DFT results

CoSc$_{2}$ in I4/mcm, No. 140, (101) slab, outermost layer Sc, subsurface Co by r2SCAN meta-GGA -> directionally averaged tensile surface stress 1.4 N/m
LaScRh2Ga2 in P-3m1, (0001) surface, ending in half a plane of La over Ga by r2SCAN meta-GGA -> directionally averaged tensile surface stress -0.1 N/m
MoO$_{6}$Sb$_{2}$ in P$\bar{1}$, No. 2, (100) slab, outermost layer Sb, subsurface O and O by r2SCAN meta-GGA -> directionally averaged tensile surface stress -0.2 N/m
Ba$_{2}$F$_{5}$ in Ibam, No. 72, (010) slab, outermost layer F, subsurface Ba by r2SCAN meta-GGA -> directionally averaged tensile surface stress -0.3 N/m
In$_{2}$Se$_{3}$ in P$\bar{3}$m1, No. 164, (10$\bar{1}$2) slab, outermost layer Se, subsurface In by r2SCAN+rVV10 -> directionally averaged tensile surface stress 0.3 N/m
B$_{9}$MgN in R$\bar{3}$m, No. 166, (01$\bar{1}$2) slab, outermost layer Mg (out of MgN), subsurface N (out of MgN) and B by r2SCAN meta-GGA -> directionally averaged tensile surface stress -2.6 N/m
Eu2Ge in Pnma, (001) surface, ending in Eu over Ge by r2SCAN meta-GGA -> directionally averaged tensile surface stress 0.1 N/m
ordered Cd$_{0.75}$Zn$_{0.25}$Se in P$\bar{4}$3m, No. 215, (100) slab, outermost layer half a plane of Cd, subsurface 2 Se by r2SCAN+rVV10 -> directionally averaged tensile surface stress 0.1 N/m